1. single iridium adatom on a bare InP(110) surface: HSE06//r2SCAN+rVV10 (remark: the same calculation in r2SCAN+rVV10 missed its lab check on barriers; the adatom is metastable, as it's lower once it enters or rearranges the surface; it may sink or react before it hops; it lies within the top layers, so is no ordinary adatom) surface migration energy by the hopping mechanism, second easiest direction 0.900 eV